BEEF-vdW run on SrYAgSe3 (No. 63) finished: electron band mass = 0.72 m_e
rSCAN run on Ag2CuAsS4 (No. 82) finished: electron band mass = 0.12 m_e
r²SCAN run on Li2AgPSeS3 (Cm) (remark: doubtful) finished: electron band mass = 0.62 m_e
optB88-vdW run on Pb4ZnS3Se2 (No. 107) finished: electron band mass = 0.22 m_e
r²SCAN run on MgTiRhIn (No. 216) finished: electron band mass = 1.22 m_e
r²SCAN run on Li2AlBS4 (No. 82) finished: electron band mass = 0.44 m_e
r²SCAN run on CsAuZnTeSe (No. 12) finished: electron band mass = 0.33 m_e
r²SCAN run on hafnium germanate (No. 119) finished: electron band mass = 0.51 m_e
r²SCAN run on Y2S2Se (No. 71) finished: electron band mass = 0.47 m_e
N12 run on Ba4TeSe3 (R-3m) finished: electron band mass = 0.42 m_e
LDA run on Ga4Te3Se3 (No. 1) finished: electron band mass = 0.17 m_e
mBEEF run on Sr2CaSb2 (No. 36) finished: electron band mass = 0.39 m_e
r²SCAN run on Ag3TaSSe3 (No. 160) finished: electron band mass = 0.53 m_e
r²SCAN run on post-aragonite strontium carbonate (remark: doubtful) finished: electron band mass = 2.56 m_e
BLYP run on LuYO4 (No. 8) finished: electron band mass = 5.63 m_e
r²SCAN run on Rb2SrSe2O8 (No. 166) finished: electron band mass = 0.51 m_e
r²SCAN run on Ba3SrZn4O8 (No. 6) finished: electron band mass = 0.35 m_e
LDA run on B2CS (No. 122) finished: electron band mass = 0.36 m_e
GGA-PBEsol run on Zn2CdC3N6 (C2/m) (remark: doubtful) finished: electron band mass = 0.71 m_e
MVS run on CdGaAsSe (No. 160) finished: electron band mass = 0.11 m_e
GGA-PBEsol run on IrPTe (P213) finished: electron band mass = 0.57 m_e
MGGAC run on Cd2MgSTe2 (No. 119) finished: electron band mass = 0.23 m_e
TASK run on AgAlSTe (No. 24) finished: electron band mass = 0.27 m_e
rev-vdW-DF2 run on InGa3AlN5 (No. 160) finished: electron band mass = 0.15 m_e